compound, symmetry, case, functional, remark, result
TaSnSSe3, P3m1, "neutral Sn-on-S antisite, 24-atom cell", rev-vdW-DF2, -, density of states within about 0.4 eV of the Fermi level 0.406 states/eV per atom
hexagonal ordered ScSe0.5S0.5, #194, "neutral V_Se, 32-atom cell", DFT (r2SCAN), "doubtful: the average over energy may be far from the value at the Fermi level itself, and can even change the other way", density of states within about 0.4 eV of the Fermi level 0.439 states/eV per atom
tetragonal Ga3AuBa2Ge4, #115, -, SCAN+rVV10, -, density of states within about 0.4 eV of the Fermi level 0.324 states/eV per atom
HfTiW14, Cmmm, "neutral W vacancy (site 4 of 6), 32-atom cell", hybrid DFT (HSE06), -, density of states within about 0.4 eV of the Fermi level 0.469 states/eV per atom
orthorhombic AlWO4, #65, "B_O (next to 1 Al and 2 W), 12.5% B", MN12-L, -, density of states within about 0.4 eV of the Fermi level 0.254 states/eV per atom
triclinic TaTi5C5, #2, -, WC, -, density of states within about 0.4 eV of the Fermi level 0.364 states/eV per atom
Ta4WCr, P4/mmm, -, r²SCAN-L, -, density of states within about 0.4 eV of the Fermi level 1.058 states/eV per atom
Zr8N3O2, C2/m, -, hybrid DFT (HSE06), -, density of states within about 0.4 eV of the Fermi level 0.362 states/eV per atom
trigonal Mo3NbSe4Te4, #156, "vanadium substituting for Mo (next to 6 Se), 1 in 9", rVV10, -, density of states within about 0.4 eV of the Fermi level 0.485 states/eV per atom
A15 Nb3Sn, Pm-3n, "As substituting for Nb, 1 in 24", BLYP, -, density of states within about 0.4 eV of the Fermi level 0.975 states/eV per atom
hexagonal neptunium diboride, #191, "neutral V_B, 24-atom cell", DFT (PBEsol), -, density of states within about 0.4 eV of the Fermi level 1.127 states/eV per atom; net spin moment of the cell 0.001 μB; largest spin moment on one atom 1.629 μB
tetragonal CoRhW2, #139, -, hybrid DFT (HSE06), -, density of states within about 0.4 eV of the Fermi level 0.384 states/eV per atom
monoclinic Ru5Cr, #8, -, DFT (r2SCAN), -, density of states within about 0.4 eV of the Fermi level 0.876 states/eV per atom
trigonal ordered TaWS0.5Se3.5, #156, "Sb_Se (site 3 of 7), 1 in 21", HSE06+D3(BJ), -, density of states within about 0.4 eV of the Fermi level 0.413 states/eV per atom
Ta2W3Mo2, C2/m, "neutral N interstitial, 28-atom cell", MVS, -, density of states within about 0.4 eV of the Fermi level 0.469 states/eV per atom
tetragonal Sn5In4, #139, -, hybrid DFT (HSE06), doubtful, density of states within about 0.4 eV of the Fermi level 0.413 states/eV per atom
hexagonal Pb3Zr5Se, #193, "neutral Zr_Pb, 36-atom cell", DFT (LDA), -, density of states within about 0.4 eV of the Fermi level 0.615 states/eV per atom
La2Ir2Cu, C2/m, "Ba substituting for La, 1 in 12", DFT (PBEsol), doubtful: it relaxed to a cell whose proportions differ from the given one's by over 8%, density of states within about 0.4 eV of the Fermi level 0.595 states/eV per atom
tetragonal ordered Zr0.25Ti0.75N, #139, "C_N (next to 4 Ti and 2 Zr), 1 in 16", DFT (r2SCAN), -, density of states within about 0.4 eV of the Fermi level 0.407 states/eV per atom
cubic Bi5S8, #216, "neutral Bi_i, 26-atom cell", DFT (PBEsol), -, density of states within about 0.4 eV of the Fermi level 0.131 states/eV per atom
Zr8Ti15VMo8, I4mm, -, optB88-vdW, -, density of states within about 0.4 eV of the Fermi level 1.432 states/eV per atom
cubic AlHfSr2O6, #225, "Ca_Sr, 1 in 8", r²SCAN+D3(BJ), -, density of states within about 0.4 eV of the Fermi level 0.493 states/eV per atom
CrPt9Ga2, P4/mmm, "Ge substituting for Ga, 1 in 8", DFT (PBEsol), -, density of states within about 0.4 eV of the Fermi level 0.785 states/eV per atom; spin polarisation near the Fermi level 36.27 %; net spin moment of the cell 9.053 μB; largest spin moment on one atom 2.520 μB
monoclinic In2PbO4, #12, -, BEEF-vdW, -, density of states within about 0.4 eV of the Fermi level 0.169 states/eV per atom